r²SCAN+rVV10 predicts that a free-standing 2D crystal of hexagonal KPb2C2O6F in P63/mmc (1L) has an ionization energy of 5.47 eV.

hybrid DFT (HSE06) predicts that trigonal AgPdAl3 in P3m1 has a calculated band gap E_g of 0.00 eV.

DFT (PBEsol) predicts that triclinic Mg6S4TeSe in P1 has a heat of formation of -1.26 eV per atom.

DFT (r2SCAN) gives trigonal BaAlSnH in P3m1 an electron effective mass m* of 0.35 m₀.

rMS-RPBEl gives the (111) surface of VRu3 in Pm-3m (8.7 Å film) (remark: doubtful: it includes the strain energy of another functional's geometry) a specific surface energy of 2.38 J/m2.

DFT (r2SCAN) predicts that ScB4 in P4/mbm has a D(E) averaged from about 0.4 eV below to about 0.4 eV above E_F of 0.128 states/eV per atom.

DFT (r2SCAN) gives an Ag-on-Ga substitution (site 1 of 3) in rhombohedral Ga7Te10 in R32 (substituted fraction x = 1/14) (remark: doubtful) a net magnetic moment of the simulation cell (spin only) of 0.454 Bohr magnetons and a max. atomic spin moment m_s of 0.047 Bohr magnetons.

DFT (r2SCAN) gives the (110) face of tetragonal FeRh5Ga4 in P4/mmm (8.4-Å-thick slab) a specific surface energy of 1.56 J/m2.

WC predicts that the (100) face of tetragonal NiAgCu2 in I4/mmm (3.7-Å-thick slab) (remark: doubtful) has an electron work function of 4.47 eV.

DFT (r2SCAN) predicts that a neutral C vacancy in hexagonal Hf2CSb in P63/mmc (32-atom supercell, elemental reference states) has a formation energy of 3.26 eV.

r²SCAN+D3(BJ)-ATM gives the (100) face of tetragonal Ag2CuInS4 in I-4 (5.6-Å-thick slab) (remark: doubtful: it includes the strain energy of another functional's geometry) a specific surface energy of 0.55 J/m2.

In the lab, MoTe2 (P63/mmc) shows an ionisation energy of 4.9 eV ((0001) face, photoemission). r²SCAN+rVV10 predicts that a sheet of MoTe2 in P-6m2 (2 layers) has an ionization energy of 5.05 eV.

DFT (r2SCAN) predicts that a neutral La interstitial in tetragonal MgLa9Sn2 in P4/mmm (periodic cell with 24 atoms) has a D(E) averaged from about 0.4 eV below to about 0.4 eV above E_F of 1.094 states/eV per atom.

PBEsol+D3 gives the (010) face of monoclinic ordered CaS0.8Se0.2 in C2/m (8.0-Å-thick slab) a CBM depth below vacuum of 1.94 eV.

PBEsol+D3 gives a neutral O vacancy (site 2 of 4) in monoclinic CSiO4 in P21 (24-atom supercell, elemental reference states) (remark: doubtful: it includes the strain energy of another functional's geometry) a formation energy of 4.63 eV.

DFT (r2SCAN) gives a neutral H interstitial in tetragonal YPtZnAl2 in I4mm (periodic cell with 25 atoms) a largest host-atom relaxation distance of 0.206 Å.

MACE-MPA-0 (machine-learned potential) gives pyrochlore lutetium stannate an average volume per atom of 12.5 Å³ per atom.

DFT (r2SCAN) predicts that a neutral Sb vacancy (site 3 of 4) in tetragonal La4Ni3Sb8 in P-4m2 (periodic cell with 30 atoms) has a D(E) averaged from about 0.4 eV below to about 0.4 eV above E_F of 0.637 states/eV per atom.

DFT (PBEsol) gives the (010) surface of AgCuNiSn in Ama2 (4.5 Å film) a specific surface energy of 0.98 J/m2.

DFT (r2SCAN) predicts that a neutral Mn vacancy (next to 6 Co and 6 Ni) in orthorhombic Mn3Co4Ni5 in Amm2 (periodic cell with 24 atoms) has a D(E) averaged from about 0.4 eV below to about 0.4 eV above E_F of 0.754 states/eV per atom, a spin polarization near E_F of -54.50 %, a net magnetic moment of the simulation cell (spin only) of 39.45 Bohr magnetons and a max. atomic spin moment m_s of 3.602 Bohr magnetons.

hybrid DFT (HSE06) predicts that a film with its surfaces parallel to the (0001) planes of cobalt metal (t ≈ 10 Å, outermost Co atoms replaced with Ir) has an electron work function of 5.41 eV.

hybrid DFT (HSE06) gives an As-on-P substitution (site 1 of 2) in trigonal Al3P2Sb in P3m1 (substituted fraction x = 1/18) (remark: doubtful: it includes the strain energy of another functional's geometry) a substitution energy E_sub of 0.08 eV.

MACE-MPA-0 (machine-learned potential) gives the (001) face of tetragonal CaPt4Ge2 in P42/mnm (9.8-Å-thick slab) a specific surface energy of 1.33 J/m2.

DFT (PBEsol) gives rhombohedral BaSrLa2CoTe2O12 in R3 a heat of formation of -2.22 eV per atom.

MACE-MPA-0 (machine-learned potential) predicts that a Ga-on-Co substitution in cubic NbCoCuIn in F-43m (substituted fraction x = 1/8) has a substitution energy E_sub of 0.66 eV.

hybrid DFT (HSE06) gives rhombohedral KNa2ScBr6 in R3 a calculated largest gap near E_F of 4.771 eV and a calculated highest occupied to lowest unoccupied eigenvalue gap of 4.771 eV.

DFT (r2SCAN) gives cubic PbNbO3 in Pm-3m a D(E) averaged from about 0.4 eV below to about 0.4 eV above E_F of 0.402 states/eV per atom.

hybrid DFT (HSE06) gives a Pb-on-Ru substitution in hexagonal Ru2B3 in P63/mmc (substituted fraction x = 1/16) a D(E) averaged from about 0.4 eV below to about 0.4 eV above E_F of 0.151 states/eV per atom.

Experimentally, GaSe (phase not stated) has an ionisation energy of 5.4 eV. HSE06@PBE gives a sheet of delta-GaSe in P63mc (3 layers) an ionization energy of 5.69 eV.

hybrid DFT (HSE06) predicts that a neutral Ar interstitial in triclinic NbSeO5 in P1 (28-atom supercell, elemental reference states) (remark: doubtful: it includes the strain energy of another functional's geometry) has a formation energy of 2.06 eV.

DFT (PBEsol) gives the (311) face of cubic RuRh3 in Pm-3m (9.1-Å-thick slab) an electron work function of 4.91 eV.

SevenNet-l3i5+D3(BJ) (machine-learned potential) predicts that TiP2O6F2 in P-3 has a K_0 of 23 GPa.